Simulation summary

Q: What does PBEsol (partly with r²SCAN force constants) + T-matrix and Boltzmann transport give for a Si$_{\mathrm{Te}}$ center in sphalerite ZnTe (defects of charge -2 at 1 × 10²⁰ cm⁻³, no scattering by free electrons or holes) (remark: the same calculation in r2SCAN missed its lab check on dopants that give free carriers; the defect's scattering is probably a little low; the change in the bonds probably reaches beyond the atoms calculated)?
A: The 200 K lattice thermal conductivity is 22.9 W/(m·K), the 400 K lattice thermal conductivity is 11.8 W/(m·K) and the 600 K lattice thermal conductivity is 7.38 W/(m·K).

Task: estimate the r²SCAN + T-matrix and Boltzmann transport result for a Mn$_{\mathrm{Ga}}$ center in ZnInGaO$_4$ (space group R3m) (ordered structure, neutral defect, 4 unpaired electrons, defect concentration 1 × 10²⁰ cm⁻³, directionally averaged) (remark: this method missed its lab check; leaves out scattering by the defect's spin or reorientation; the real, disordered material conducts heat much less well).
Answer: 200 K lattice thermal conductivity 40.4 W/(m·K), 400 K lattice thermal conductivity 16.4 W/(m·K) and 600 K lattice thermal conductivity 10.2 W/(m·K)

Task: estimate the HSE06 (partly with r²SCAN force constants) + T-matrix and Boltzmann transport result for interstitial Ni in β-Ga2O3 (space group C2/m) (charge +2, 2 unpaired electrons, no free-carrier scattering, 1e20 defects/cm³, averaged over directions) (remark: the same calculation in r2SCAN missed its lab check on dopants that give free carriers; the defect's scattering is probably a little low; leaves out scattering by the defect's spin or reorientation).
Answer: 200 K lattice thermal conductivity 18.3 W/(m·K), 400 K lattice thermal conductivity 9.53 W/(m·K) and 600 K lattice thermal conductivity 6.62 W/(m·K)